Computed values

With GGA-PBEsol, we obtain for ordered Hg0.6Zn0.4Se in R3m an average volume per atom of 26.2 Å^3/atom. Calculations on ordered In0.5Al0.5As0.75Sb0.25 in R3m (uniaxial [1-100] strain of +2%) with SG4 yield an average volume per atom of 27.0 Å^3/atom. With HSE, we obtain for InGa4AsBi4 in R3m an average volume per atom of 31.4 Å^3/atom. With DFT-LDA, we obtain for ordered Mg0.5Cd0.5S in R3m (+0.75% equibiaxial strain in (0001)) an average volume per atom of 23.2 Å^3/atom. With GGA-PBEsol, we obtain for half-Heusler LiZnAs in F-43m an average volume per atom of 16.9 Å^3/atom. Calculations on Ca4Ru3IrGa2Si2 in Fmm2 with PET-MAD-S 1.6 (machine-learned potential) yield an average volume per atom of 21.0 Å^3/atom. Calculations on La2GaFeO6 in R-3 with r²SCAN (remark: not the ground state) yield an average volume per atom of 12.0 Å^3/atom. Calculations on Cu2PdCa in R3m with HISS yield an average volume per atom of 19.3 Å^3/atom.